DFT results

formula & space group & case & theory & conduction-band effective mass [m₀] \\
\hline
In6Se5S & - & sheet & r²SCAN & 0.21 \\
Ba$_3$Si$_6$N$_4$O$_9$ & P3 & +3% biaxial strain parallel to (0001) & GGA-PBEsol & 0.42 \\